First-principles data

Calculations on Cd3ZnO4 (space group Cmmm, no. 65) with PBEsol yield a mean atomic volume of 12.2 Å³/atom.
Calculations on RbCu3Se2 (space group P-3m1, no. 164) with LDA (remark: doubtful: it relaxed to a cell whose proportions differ from the given one's by over 8%) yield an orientationally averaged effective hole mass (harmonic average) of 0.479 m₀.
With DD-RSH-CAM, we obtain for NaBa4CuC2O10 (space group I-42m, no. 121) (at 6 GPa) a calculated lowest direct bandgap of 5.885 eV.
With HSE06, we obtain for Mg2Zn3O5 (space group I-4m2, no. 119) a calculated VBM–CBM gap of 3.13 eV. In experiments on Zn0.6Mg0.4O (alloy, wurtzite, P63mc), the optical gap is 4.35 eV (film, 298 K, approximate, excitonic absorption edge, barrier layers, optical transmittance).
Calculations on YCuSi (space group P-62m) with PBEsol yield a crystal density of 5.740 g/cm^3, a mean nearest-neighbour distance of 2.669 Å, an a of 6.662 Å, a unit-cell parameter c of 4.076 Å and an average distance from the Cu site to its 12 nearest neighbors of 2.891 Å.
Calculations on ZrTiAu (space group Imma, no. 74) with r2SCAN yield a crystal density of 9.864 g/cm^3, a mean nearest-neighbour distance of 2.823 Å, an a of 5.263 Å, a unit-cell edge length b of 5.649 Å, a unit-cell parameter c of 7.611 Å and an average distance from the Au site to its 12 nearest neighbors of 2.951 Å.
Calculations on LaCu2Ga3 (space group P6/mmm) (+1.6% biaxial strain in the (10-10) plane, other dimensions held) with HISS yield a density of states within about 0.2 eV of the Fermi energy of 0.228 states/eV per atom, a strain energy Es of 5.832 meV atom⁻¹ and an average of the two in-plane principal stresses (tension taken as positive) of 3.316 GPa.
With HSE06, we obtain for CGe2Si2 (space group R3m, no. 160) a density of states within about 0.2 eV of the Fermi energy of 0.080 states/eV per atom.